Formula, Space group, System, Theory, θCW (fit to energies of magnetic configurations) [K], Magnon bandwidth from energy mapping [meV]
CrO, P4_2/mmc, transition: Néel, r2SCAN fit to orders, -1281, 189